First-principles data

When CaCu5-type LaCo₅ (under biaxial strain of -2% in the (0001) plane) is calculated with GGA-PBE, the (0001) out-of-plane strain is 1.936 %.
We ran PBE+D4 on InGa₂AlSe₄ (space group P3m1, #156) (under biaxial strain of -2% in the (0001) plane) and found that its me* is 0.50 m_e.
We ran HSE06@PBE on SnGeSi₂O₈ (space group C2, #5) (+2% [100] uniaxial strain) and found that its computed direct gap Eg,dir is 5.122 eV.
We ran PET-OMat-S (machine-learned potential) on HfTi₆N₇ (space group I4/mmm, #139) and found that its isotropic shear modulus μ (Hill approximation) is 152.1 GPa, its Young's modulus (Voigt–Reuss–Hill average) is 383.7 GPa, its single-crystal elastic constant C11 is 467.3 GPa, its single-crystal elastic constant C12 is 204.7 GPa, its single-crystal elastic constant C13 is 138.1 GPa and its single-crystal elastic constant C33 is 518.1 GPa.
We ran r²SCAN on K2VSi3O9 (space group R3) and found that its maximum spin magnetic moment on a single atom is 1.080 μ_B.
We ran LDA on TaRu (space group Pm3̄m, #221) (in the ZrRu lattice) and found that its DOS within ~0.2 eV of EF is 1.752 states/eV per atom.
When MgCd2Zn3Se6 (space group P31m) (+1.2% uniaxial strain along [1-100]) is calculated with GGA-PBEsol, the hole effective mass (harmonic mean over directions) is 0.282 m_e.
When Mn3CuF8 (space group P-42m) is calculated with GGA-PBEsol, the E_form is -1.95 eV atom⁻¹.
We ran GGA-PBEsol on InNbO2S2 (space group P21) and found that its E_form is -1.50 eV atom⁻¹.
When SnS2 (space group Fd-3m) (+0.75% biaxial strain in the (001) plane) is calculated with PET-OMat-S (machine-learned potential), the ΔE vs. the undeformed cell is 0.563 meV atom⁻¹ and the mean in-plane normal stress in the tension-positive convention is 0.481 GPa.
When MnFeNi₂ (space group Pmmm, #47) is calculated with rSCAN, the DOS within ~0.2 eV of EF is 0.553 states/eV per atom, the average Fermi velocity is 4.676 10⁵ m/s, the spin polarisation of the electronic states near the Fermi level is -50.04 % and the maximum spin magnetic moment on a single atom is 3.764 μ_B.
We ran r²SCAN on Ba2TiNbS6 (space group P-3m1) and found that its DOS within ~0.2 eV of EF is 0.098 states/eV per atom.